With DFT (PBE), we obtain for NbWMo6 (Pmmm) (+3.6% uniaxial strain along [100], other dimensions held) a mean nearest-neighbour (NN) spacing of 2.779 Å, a shortest W–neighbor distance in the first coordination shell of 2.789 Å and a maximum first-shell W–neighbour separation r_max of 2.789 Å.

Calculations on lead titanium oxide (#221) (lattice parameters set to PbHfO3 values) with DFT (PBE) yield a mean nearest-neighbour (NN) spacing of 2.249 Å and an average of the 6 shortest interatomic distances from the Ti site of 2.077 Å.

With DFT (PBE), we obtain for C4Si2TaTi (#156) (ε_biax = +1.6% in the (11-20) plane, all other strains zero) a mean nearest-neighbour (NN) spacing of 1.974 Å, a shortest Ti–neighbor distance in the first coordination shell of 2.018 Å and a maximum first-shell Ti–neighbour separation r_max of 2.163 Å.

With DFT (PBEsol), we obtain for InN4Sc2Y (#119) (-3% [001] uniaxial strain, lateral dimensions fixed) a mean nearest-neighbour (NN) spacing of 2.197 Å, a shortest In–neighbor distance in the first coordination shell of 2.315 Å and a maximum first-shell In–neighbour separation r_max of 2.331 Å.